## Ag₂ZnSnTe₂Se₂ (C2, no. 5)
the study of doping limits (r2SCAN+rVV10, against HSE06's band edges) results
p-type doping limit relative to the valence band maximum: -0.12 eV
n-type doping limit below the CBM: 0.16 eV

## rock-salt PbTe (Fm-3m)
the study of doping limits (r2SCAN+rVV10, against HSE06's band edges) results
p-type doping limit relative to the valence band maximum: -0.32 eV
n-type doping limit below the CBM: 0.06 eV

## I3Br (P-1)
the study of doping limits (r2SCAN+rVV10, against HSE06's band edges) results
p-type doping limit relative to the valence band maximum: -0.26 eV

## HfZrO4 (P21)
the study of doping limits (r2SCAN, against HSE06's band edges) results
p-type doping limit relative to the valence band maximum: 0.99 eV

## ordered Mg₀.₅Hg₀.₅Te (I4̄2d, no. 122)
the study of doping limits (r2SCAN+rVV10, against HSE06's band edges) results
p-type doping limit relative to the valence band maximum: 0.15 eV
n-type doping limit below the CBM: 0.17 eV

## Ga₃SiCN₃ (Pm, no. 6)
the study of doping limits (r2SCAN, against HSE06's band edges) results
p-type doping limit relative to the valence band maximum: 1.51 eV
n-type doping limit below the CBM: 1.61 eV

## ordered inverse spinel zinc orthostannate (P4₃22, no. 95)
the study of doping limits (r2SCAN, against HSE06's band edges) results
p-type doping limit relative to the valence band maximum: 1.63 eV
n-type doping limit below the CBM: -0.68 eV
lower of the two doping limits, each measured into the gap from its band edge: -0.68 eV

## KSbO₂ (C2/c, no. 15)
the study of doping limits (r2SCAN, against HSE06's band edges) results
p-type doping limit relative to the valence band maximum: 0.33 eV

## Ba₄Lu₆O₁₃ (Iba2, no. 45)
the study of doping limits (r2SCAN, against HSE06's band edges) results
p-type doping limit relative to the valence band maximum: 0.39 eV

## Zn₂GaO₂N (P6₃mc, no. 186)
the study of doping limits (r2SCAN+rVV10, against HSE06's band edges) results
p-type doping limit relative to the valence band maximum: 2.09 eV
n-type doping limit below the CBM: -0.60 eV

## Sc₄Ga₂O₉ (P2₁/c, no. 14)
the study of doping limits (r2SCAN, against HSE06's band edges) results
p-type doping limit relative to the valence band maximum: 2.20 eV

## TlV₃O₈ (P2₁/m, no. 11)
the study of doping limits (r2SCAN, against HSE06's band edges) results
p-type doping limit relative to the valence band maximum: 1.14 eV

## orthorhombic zinc tin nitride (Pna2₁, no. 33)
the study of doping limits (r2SCAN, against HSE06's band edges) results
p-type doping limit relative to the valence band maximum: 0.90 eV
n-type doping limit below the CBM: -0.98 eV
larger of the n-type and p-type doping limits: 0.90 eV

## Ga₂TeSe₂ (Cc, no. 9)
the study of doping limits (r2SCAN+rVV10, against HSE06's band edges) results
p-type doping limit relative to the valence band maximum: -0.34 eV
n-type doping limit below the CBM: 0.14 eV
larger of the n-type and p-type doping limits: 0.14 eV

## CdBeS₂ (I4̄2d, no. 122)
the study of doping limits (r2SCAN+rVV10, against HSE06's band edges) results
p-type doping limit relative to the valence band maximum: -0.20 eV
n-type doping limit below the CBM: 0.47 eV

## ilmenite lithium niobate
the study of doping limits (r2SCAN, against HSE06's band edges) results
p-type doping limit relative to the valence band maximum: 2.42 eV
n-type doping limit below the CBM: 0.83 eV
lower of the two doping limits, each measured into the gap from its band edge: 0.83 eV

## Ba₂LaBiO₆ (P2₁/c, no. 14)
the study of doping limits (r2SCAN, against HSE06's band edges) results
p-type doping limit relative to the valence band maximum: 1.18 eV
n-type doping limit below the CBM: 0.30 eV

## MgZn₂O₃ (Cmc2₁, no. 36)
the study of doping limits (r2SCAN, against HSE06's band edges) results
p-type doping limit relative to the valence band maximum: 0.14 eV
n-type doping limit below the CBM: -1.27 eV

## Ta3O6N (Cm)
the study of doping limits (r2SCAN, against HSE06's band edges) results
p-type doping limit relative to the valence band maximum: 3.22 eV

## BeAl₂SiN₄ (Pc, no. 7)
the study of doping limits (r2SCAN+rVV10, against HSE06's band edges) results
p-type doping limit relative to the valence band maximum: 2.23 eV
n-type doping limit below the CBM: 2.00 eV
larger of the n-type and p-type doping limits: 2.23 eV

## Cu₂MgSnTe₄ (I4̄, no. 82)
the study of doping limits (r2SCAN, against HSE06's band edges) results
p-type doping limit relative to the valence band maximum: 0.05 eV
n-type doping limit below the CBM: 0.293 eV

## La₃AlO₆ (Cmc2₁, no. 36)
the study of doping limits (r2SCAN, against HSE06's band edges) results
p-type doping limit relative to the valence band maximum: 1.11 eV

## cadmium orthosilicate (Cd₂SiO₄) (R3̄, no. 148)
the study of doping limits (r2SCAN, against HSE06's band edges) results
p-type doping limit relative to the valence band maximum: 2.02 eV

## Tl₂Se₅ (C2/m, no. 12)
the study of doping limits (r2SCAN+rVV10, against HSE06's band edges) results
p-type doping limit relative to the valence band maximum: -0.28 eV